Computed values

transition-state theory on r²SCAN+rVV10 gives H2O adsorbed on a full inhibitor layer of pivalic acid (bound by tBuCOOH + OH* → C5H9O2* + H2O; 3.3 per nm²) on amorphous HfO₂ with 6.7 OH/nm² (1.19 nm² cell, gas at 10 Pa) (remark: this method missed its lab check on layers' densities and losses; includes a rearrangement of the surface; one patch of a glass that a learned potential made) a log10 of the equilibrium site occupancy (fraction of sites) by the intact molecule at 250 °C, neglecting reactions of -3.5.